According to DFT (r2SCAN), an O atom (bonded to 3 In and 1 Zn; 2.83 Å from the defect) at interstitial H (charge +1; as a hydroxyl; nearest metals Zn at 2.3 Å, Zn at 2.6 Å, In at 2.6 Å, In at 2.6 Å and Ga at 2.8 Å) in amorphous In-Ga-Zn-O (In:Ga:Zn = 5:1:3) (remark: not checked against measurements; a learned potential made the glass; without the cell's charged background, about 0.2 eV higher per unit of positive charge; with the core hole its sign may differ) has an initial-state O 1s core-level binding energy shift relative to the O average in the defect-free film of 0.08 eV and an initial-state chemical shift of the O 1s XPS binding energy from the same atom's defect-free value of -0.02 eV. At the optB88-vdW//r2SCAN+rVV10 level, the reaction [C2H2N3]* + MoO2Cl2 → Cl* + [C2H2N3]MoO2Cl at a full inhibitor layer of 1,2,4-triazole (bound by triazole + NH2* → C2H2N3* + NH3; 3.4 per nm²), less one molecule per cell, on amorphous Si3N4 with 4.3 NH2 and 4.3 NH per nm² (1.16 nm² cell) (remark: not checked against measurements; its edge-sharing tetrahedra may be unusually reactive; one patch of a glass that a learned potential made; the slab has a lower form) shows a transition-state level, with the zero of energy at the separated reactants of 1.27 eV, a barrier height measured from the adsorbed state of 2.70 eV, a reaction energy from the separated reactants to the adsorbed products of -0.42 eV and a reaction energy from the separated reactants to the separated products of 0.43 eV. At the transition-state theory on r2SCAN+rVV10 level, Cu(110) with a single Cu adatom (remark: this method missed its lab check on barriers; the prefactor is assumed, and may be tenfold off) shows an exchange frequency per pathway with a surface atom at 25 °C of 1e+06 s⁻¹, an exchange frequency per pathway with a surface atom at 100 °C of 2e+07 s⁻¹, an exchange frequency per pathway with a surface atom at 250 °C of 5.7e+08 s⁻¹ and an exchange frequency per pathway with a surface atom at 400 °C of 3.7e+09 s⁻¹. At the DFT-PBEsol level, ordered C-for-P substitution (1 per 8 P sites) in indium(III) phosphide [F$\bar{4}$3m] (neutral In$_8$P$_7$C supercell, space group F$\bar{4}$3m, uniaxial tension along [111], all other stress components relaxed) shows a true stress in tension at 15% strain of 12.1 GPa, a true stress in tension at 15.6% strain of 12.1 GPa, a true stress in tension at 16.2% strain of 12.0 GPa, a true stress in tension at 16.9% strain of 11.9 GPa and a true stress in tension at 17.5% strain of 11.3 GPa. According to RPBE, SiH$_4$ adsorbed on the clean TaC(100) surface (adsorbed without dissociation, 0.78/nm²) has a shortest interfacial Si-C bond, adsorbate Si to substrate C of 1.85 Å. According to r2SCAN with HSE06 band edges, Gd incorporated on the C sublattice in 4H-silicon carbide [P6$_3$mc] (Wyckoff site 2a, coordination number 4 with Si ligands, mean distance 1.89 Å, optimal growth conditions for this dopant, elemental-referenced chemical potentials -1.19 eV (Gd) and 0 eV (C)) (remark: an unsure finite-size correction; not converged with the cell's size; the guest's 4f shell is frozen; not checked against measurements) has a defect formation energy ΔH$_D$,q (q = +5, E$_F$ = E$_V$) of 5.54 eV. According to r2SCAN+rVV10 on rev-vdW-DF2 geometries, an ordered monolayer of the thiol C12H10S (R-SH → RS* + ½ H2, R = biphenyl-4-yl) on pristine (110) facet of W (coverage 4.04 molecules nm⁻², 2 per surface cell) (remark: this kind of calculation missed its lab check; such changes were mostly too negative) has an overlayer-induced change in work function ΔW of -1.79 eV. According to scalar-relativistic ωB97M-V, an isolated pair of neutral La and W atoms (lowest electronic state found, relative to the separate atoms) (remark: not checked against measurements; lacks spin-orbit coupling, which matters here) has an E$_{int}$ at R = 1.8 Å of 3.479 eV, an E$_{int}$ at R = 2 Å of -1.506 eV and an E$_{int}$ at R = 2.2 Å of -2.743 eV. At the LAK on r2SCAN geometries level, an O atom (bonded to 1 In, 1 Ga and 2 Zn; 3.80 Å from the defect) at interstitial H (charge -1; as H on metal; nearest metals Zn at 1.7 Å, Ga at 1.8 Å, Zn at 2.2 Å, Ga at 2.9 Å and Ga at 3.1 Å) in amorphous InGaZnO4 of low density (5.53 g/cm³) (remark: such values missed their lab check; a learned potential made the glass; usually not the lowest form at this charge) shows a ¹⁷O NMR quadrupolar coupling parameter C_Q of 3.31 MHz. According to HSE06-D3//r2SCAN+rVV10, MoF$_6$ on hydroxylated monoclinic HfO$_2$($\bar{1}$11) with 2.3 terminal and 2.3 bridging OH per nm² (adsorbed without dissociation, 0.76/nm²) (remark: not checked against measurements; partly dissociated, with a bond stretched by over 18%) has an adsorption energy (negative if bound) of -2.52 eV. At the r2SCAN+rVV10 level, a ferroelectric Pca2_1 Hf$_{0.5}$Zr$_{0.5}$O$_2$(111) film sandwiched between Ru(0001) electrodes under short-circuit conditions (d = 10 cation planes, ordered cation sublattice, hcp Ru strained to be commensurate with the film, one domain, abrupt junctions, P referred to the cubic fluorite parent phase) (remark: not checked against measurements) shows a zero-field P$_z$ of the mid-film structure (cubic fluorite reference) of 33.7 μC/cm², a dielectric displacement at the film centre of 34.1 μC/cm², an out-of-plane strain ε$_{zz}$ in the middle of the film (vs. bulk at the same in-plane lattice constants) of 0.0 % and a mean out-of-plane polar cation–anion off-centring in the bulk material of 0.17 Å. At the ωB97M-V//r2SCAN+rVV10 level, trimethyl(pyrrolidino)silane adsorbed on amorphous SiO2 with 2.1 OSiMe3 and 2.1 OH per nm² (coverage 0.69 per nm², intact) (remark: not checked against measurements; one small patch, and a learned potential made the glass; the surface is metastable, as it has a lower form) shows an adsorption energy (negative if bound) of -0.80 eV. According to rev-vdW-DF2//r2SCAN+rVV10, SiCl4 adsorbed on bare GaP(110) (coverage 0.80 per nm², reacted: split into SiCl3 (on P) and Cl (on Ga), 1 Si-Cl bond opened) (remark: the same calculation in r2SCAN+rVV10 missed its lab check; other products may be lower) has a reactive chemisorption energy, gas-phase reference (negative = exothermic) of -1.30 eV. At the harmonic transition-state theory on optB88-vdW//rev-vdW-DF2 level, the surface reaction HCHO_ads → CH$_2$_ads + O_ads on CoSi(100), Co/Si termination (remark: the same calculation in rev-vdW-DF2 missed its lab check on barriers) shows a log10 of the forward rate constant in s⁻¹ at 200 °C of 6.6, a log10 of the forward rate constant in s⁻¹ at 300 °C of 7.8, a log10 of the forward rate constant in s⁻¹ at 400 °C of 8.6, a log10 k$_b$ (s⁻¹ per site, unit coverages) at 300 °C of 2.8 and a base-10 logarithm of the reactive sticking coefficient at 300 °C of 0.0. According to LC-ωPBE-D3(BJ)/SMD//B3LYP-D4, the aqueous reaction HCl + SiH2(SiH3)2 → SiH2Cl(SiH3) + SiH4 (undissociated molecules at 1 mol/L in pure water, no explicit solvent) (remark: checked against only a few measurements) has a Gibbs free energy of reaction at 25 °C of -70.9 kJ/mol. At the hybrid DFT (HSE06) level, the vacancy–Sn complex (V$_{Ga}$–Sn$_{Ga}$) in gallium(III) nitride (charge -1, spin 1/2, about C1 symmetry, nucleus: Ga with 4 N at 1.92 to 1.96 Å, 1.92 Å from the atom with the most spin, the higher in isotropic coupling's size of 2 such) (remark: the isotropic part lacks core polarization) shows a gallium-69 hyperfine parameter along the principal axis of weakest coupling of -103 MHz, a gallium-69 hyperfine parameter along the principal axis of second-strongest coupling of -106 MHz and a gallium-69 hyperfine parameter along the principal axis of strongest coupling of -107 MHz. According to RPBE on r2SCAN+rVV10 geometries, single K atom on freestanding pristine monolayer HfS$_2$ in the 1T phase (remark: not checked against measurements; may not be converged) has a through-plane migration barrier across the sheet from the landing site of 6.32 eV. At the transition-state theory on HSE06-D3(BJ)//r2SCAN+rVV10 with a ωB97M-V cluster correction level, the etch step (*Si)(*SiH)2SiCl + HCl(g) → (*SiH)2SiCl2 + *SiH (HCl breaking the Si-Si back bond) on (110)-oriented silicon in which every top surface atom carries one H atom (simulation cell of 1.25 nm²) (remark: r2SCAN+rVV10 missed its lab check on barriers) shows a log10 of the rate of passage through the TS in s⁻¹ per free site from the gas-phase reactant at 1 Torr and 25 °C of -34.1, a log10 of the rate of passage through the TS in s⁻¹ per free site from the gas-phase reactant at 1 Torr and 250 °C of -17.9, a log10 of the rate of passage through the TS in s⁻¹ per free site from the gas-phase reactant at 1 Torr and 600 °C of -9.2, a decadic logarithm of the barrier-crossing rate constant in s⁻¹ from the adsorbed state at 25 °C of -27.7 and a decadic logarithm of the barrier-crossing rate constant in s⁻¹ from the adsorbed state at 250 °C of -10.6. According to transition-state theory on optB88-vdW//r2SCAN+rVV10, the reaction [C2H5O]* + MoCl5 → Cl* + [C2H5O]MoCl4 at a full inhibitor layer of ethanol (bound by EtOH → C2H5O* + ½ H2; 5.7 per nm²) on clean (0001) surface of ruthenium (supercell area 1.57 nm², p$_{gas}$ = 10 Pa) (remark: not checked against measurements; a lower path may exist; from a constrained structure, not a true saddle; the adsorbed precursor is ionized, so this holds only at about one per cell; the products lie above the transition state; the separated products may be too high; the top may be a constrained point on the way into the layer; with estimated vibrations) has a log10 of the net turnover frequency in s⁻¹ at 250 °C, neglecting competing reactions of 2.8, a log10 of the net turnover frequency in s⁻¹ at 400 °C, neglecting competing reactions of 3.3 and a log10 of the net turnover frequency in s⁻¹ at 550 °C, neglecting competing reactions of 2.7. According to ωB97M-V//ωB97X-D3(BJ), gaseous Al(CH2SiMe3)Cl2 (name: dichloro(trimethylsilylmethyl)aluminium) has an aluminum 3p content of the orbital containing the added electron in the relaxed negative ion of 42 %, an aluminum 3s content of the orbital containing the added electron in the relaxed negative ion of 27 %, a chlorine 3p content of the orbital containing the added electron in the relaxed negative ion of 12 %, a carbon 2p content of the orbital containing the added electron in the relaxed negative ion of 6 %, a proportion of the additional electron's orbital in the relaxed negative ion not described by the free atoms' occupied shells of 7 % and a r$_{rms}$ (added-electron orbital, anion at its optimized geometry) of 2.2 Å. According to RPBE//rev-vdW-DF2, the bond-breaking step that turns adsorbed AlCl3F into adsorbed AlCl3 plus fluorine adatom on Al/Ir-terminated IrAl(110) (remark: this method puts whole depositions too far uphill) has a reaction energy relative to isolated adsorbed species, without coadsorbate interactions of 0.20 eV. At the ωB97M(2)//PBE0-D3(BJ) level, the gas-phase reaction RuCp(dmpd) + H2 → Ru(dmpd)H + CpH (dmpd: 2,4-dimethylpentadienyl) (remark: not checked against measurements) shows a molar enthalpy of reaction, Δ_rH_m, at 298 K of 328.0 kJ/mol. According to HSE06 ΔSCF, the mean line of the regular Si atoms inside the Si in a stack of Al-doped HfO$_2$/SiO$_2$ gate stack on Si(001) (remark: one small model of the interface) has a Si 2p core-electron binding energy (CEBE) from the Si VBM, with one-line calibration to experiment of 99.14 eV. At the LAK on r2SCAN geometries level, a Zn atom (bonded to 4 O; 3.13 Å from the defect) at an O vacancy (charge +2; the missing O was bonded to 4 Zn; nearest metals Zn at 1.7 Å, Zn at 2.1 Å, Zn at 2.9 Å, Zn at 2.9 Å and Zn at 3.0 Å) in amorphous In-Zn oxide (In:Zn = 1:5) (remark: such values missed their lab check; a learned potential made the glass) shows a C_Q(⁶⁷Zn) of 20.5 MHz. At the optB88-vdW//rev-vdW-DF2 level, scission of SiCl2CH2CHCH2* into SiClCH2CHCH2* and Cl* on Si-terminated MnP-type RhSi(011) (cell axes ordered b < a < c) (remark: the same calculation in rev-vdW-DF2 missed its lab check; no saddle, as the path falls straight to the products) shows a forward barrier on the proposed reaction coordinate, measured from the adsorbed reactant of 0.04 eV. At the r2SCAN+rVV10 level, the reaction SiMe3(NMe2) → SiC4H12N* + CH3* (SiMe3(NMe2) = (dimethylamino)trimethylsilane) on clean (110) surface of molybdenum (A = 1.12 nm² per cell) shows a q$_{Bader}$ of the reacting Si atom at the transition state of 2.61 e and a q$_{Bader}$ of the reacting C atom at the transition state of -0.77 e. At the ωB97M-V/SMD//B3LYP-D4 level, the second transition state (TS2) on the pathway in which HF$_2$⁻ attacks SiF$_3$-OSiF$_3$ (a cluster representing SiO$_2$) in water and breaks its Si–O bond (3 further explicit waters, etchant at 1 mol/L, associative path; at this point: Si-F forms and 4 H transfers) shows a WBI(Si–O_leaving) of 0.54, a charge of the central Si in Knizia's intrinsic atomic orbital scheme of 1.98 e, an IAO-derived partial atomic charge on the O being displaced of -1.03 e and a WBI of the forming Si–F bond of 0.17. According to r2SCAN+rVV10, an isolated Y atom on suspended single-layer h-BN with a V_B defect whose 3 nearest-neighbour atoms are replaced by O (adatom at its binding site) (remark: this method missed its lab check) has a d$_⊥$ from the sheet mid-plane of 1.87 Å. At the r2SCAN+rVV10 level, Hf$_{0.5}$Zr$_{0.5}$O$_2$ with the monoclinic P21/c structure, Zn acceptors on 9.38% of the cation sublattice, O-site vacancies (4.69%) providing charge compensation (zero external stress, random alloy modelled by one Zr$_{15}$Hf$_{14}$Zn$_3$O$_{61}$ SQS) shows a monoclinic angle β of 99.3 deg and a volume/cation of 34.60 Å3. At the r2SCAN on r2SCAN+rVV10 geometries level, a substrate-free ZrO$_2$ film with a thickness of 8 cation layers, cut parallel to the (011) plane of the polar Pca21 crystal (polar axis c, in-plane lattice relaxed, with areas as cut, with 1 × (OH⁻ added on the positive face and H⁺ added on the negative face) per 38 Å² cell) (remark: not checked against measurements; rough, as the bare film leaves this phase) shows a H$_2$O adsorption energy per pair of charges placed on the faces, relative to the clean slab (negative if exothermic) of 0.382 eV. At the DFT (r2SCAN) level, an O atom (bonded to 2 In and 1 Zn; 3.87 Å from the defect) at an O vacancy (charge 0; the missing O was bonded to 3 In; nearest metals In at 1.7 Å, In at 1.8 Å, In at 2.8 Å, In at 3.3 Å and In at 3.7 Å) in amorphous indium-zinc oxide (2:1 In:Zn) (remark: not checked against measurements; a learned potential made the glass; with the core hole its sign may differ) shows an initial-state O 1s core-level binding energy shift relative to the O average in the defect-free film of 0.18 eV and an initial-state chemical shift of the O 1s XPS binding energy from the same atom's defect-free value of 0.03 eV. At the DFT (r2SCAN) level, an O atom (bonded to 1 In and 2 Ga; 3.87 Å from the defect) at interstitial H (charge -1; as a hydroxyl; nearest metals Zn at 2.4 Å, In at 2.5 Å, In at 2.5 Å, In at 2.6 Å and In at 2.9 Å) in amorphous In-Ga-Zn oxide (In:Ga:Zn = 2:3:1) (remark: such values missed their lab check; a learned potential made the glass; metals trap two of the electrons, and in HSE06 such forms are almost never as stable as charge +1; includes a lasting rearrangement of the glass) shows a ¹⁷O NMR quadrupolar coupling parameter C_Q of 5.69 MHz and an electric-field-gradient (EFG) asymmetry η of 0.27.